Calculated properties

formula  space group  system  method  remark  highest-frequency Γ mode without LO–TO splitting [cm-1]
K2ZrTaO6  Fm-3m  -  SevenNet-l3i5 (machine-learned potential)  without LO-TO splitting  848
SnGeSi4N8  No. 6  -  DFT-PBEsol  without LO-TO splitting  1053
MoTeSe  No. 31  -  DFT-PBEsol  without LO-TO splitting  247
Cs3SO4F  No. 215  -  DFT-PBEsol  without LO-TO splitting  1035
RbHg2ScTe4  No. 23  -  PET-OMAD-S+D3(BJ) (machine-learned potential)  without LO-TO splitting  252
Sr2IrCoSi2  P-4m2  -  DFT-PBEsol  without LO-TO splitting  419
ordered Cs0.75Rb0.25F  No. 229  -  DFT-PBEsol  without LO-TO splitting  147
rock-salt yttrium nitride  -  -1.6% biaxial strain in the (110) plane  DFT (LDA)  without LO-TO splitting  265